Task: estimate the r2SCAN+rVV10 result for single V atom on freestanding 1T-PtS₂ monolayer with two S vacancies at nearest sites on opposite faces (at its landing site).
Answer: net Bader charge of V 1.25 e, local magnetic moment on the V atom from Hirshfeld partitioning 1.41 μ_B, M_tot 1 μ_B and r_min(V–Pt) 2.35 Å

Task: estimate the r2SCAN+rVV10 result for the ligand transfer F* + HI → I* + HF, which hands I to a top Si atom (originally bonded to 3 O and 1 F) on amorphous SiO2 with 4.1 F per nm² (1.45 nm² cell) (remark: one patch of a glass that a learned potential made; the surface is metastable, as it has a lower form).
Answer: I-Si distance of the newly formed bond in the product 2.40 Å

Q: What does r2SCAN on r2SCAN+rVV10 geometries give for a Cl atom (bonded to Ta, and to Al of the surface; one of 4 alike) of intact adsorbed TaCl5 on clean AlN(101̄0) (surface coverage 1.08 nm⁻²) (remark: partly dissociated, with a bond stretched by over 18%; at best metastable, as a reacted form is lower)?
A: The initial-state Bader charge of Cl (no core hole) is -0.72 e, the Bader charge of Cl with the core hole (hole charge included) is -0.03 e, the Bader electron gain ΔN of the adsorbate in response to core ionization (overestimates the transferred charge) is 0.22 and the range (max − min) of Cl 2p3/2 shifts over like atoms in the initial-state approximation is 0.08 eV.

Task: estimate the LDA result for vacancy-compensated Mg-doped Pca2₁ Hf₀.₂₅Zr₀.₇₅O₂, Mg on 3.12% of cation sites and vacancies on 1.56% of O sites (zero external stress, random alloy modelled by one Zr₂₄Hf₇MgO₆₃ SQS) (remark: not checked against measurements).
Answer: bulk modulus (Voigt–Reuss–Hill average) 221 GPa and modulus of rigidity (Hill average) 105 GPa